Calculated properties

Q: What does DFT (r2SCAN) give for a Zn atom (bonded to 4 O; 3.76 Å from the defect) at an O vacancy (charge 0; the missing O was bonded to 4 Zn; nearest metals Zn at 1.6 Å, Zn at 1.9 Å, Zn at 1.9 Å, Zn at 3.0 Å and In at 3.6 Å) in In-Ga-Zn oxide (amorphous, 1:1:4 metal atomic ratio) (remark: not checked against measurements; a learned potential made the glass; with the core hole its sign may differ)?
A: The initial-state Zn 1s binding-energy shift (relative to its element's mean in the defect-free film) is 0.17 eV and the initial-state Zn 1s binding-energy shift (relative to the same atom without the defect) is 0.33 eV.

Task: estimate the r²SCAN+rVV10 result for the short-circuited TiN(111)/Pca2_1-HfO2(001)/TiN(111) heterostructure with each electrode terminated by its N plane (8 cation layers, rock-salt TiN strained to match the film, abrupt interfaces, single domain, polarization referenced to cubic fluorite) (remark: not checked against measurements).
Answer: lower principal strain of the electrode to fit the film (positive if tensile) 0.7 % and higher principal strain of the electrode to fit the film (positive if tensile) 1.0 %

Q: What does PBEsol on r²SCAN+rVV10 geometries give for a free-standing (001) film of 6 cation layers cut from monoclinic (P21/c) ZrO2 (2×1 cell, bare, doped with 1 La for Zr and 1 interstitial H per 54 Å² cell, dopants in the second cation layer) (remark: not checked against measurements)?
A: The solution energy (taking up hexagonal La2O3 and H2O and giving off monoclinic ZrO2) is -0.712 eV per La and the change on doping in the vacuum-level step (face near the dopants minus far face) is -0.29 eV.

Task: estimate the optB88-vdW//rev-vdW-DF2 result for the reaction TiF4(g) + 3/2 (CH3)3CNH2(g) → TiN(s) + CH3C(CH2)CH3(g) + 1/2 CH3C(CH3)NH(g) + 1/6 CH3CHCH2(g) + 4 HF(g) (remark: this method missed its lab check, putting depositions too far uphill).
Answer: electronic reaction energy 4.27 eV, reaction free energy with each gas at 1 bar (200 °C) 1.89 eV, reaction free energy with each gas at 1 bar (300 °C) 1.46 eV and reaction free energy with each gas at 1 bar (400 °C) 1.01 eV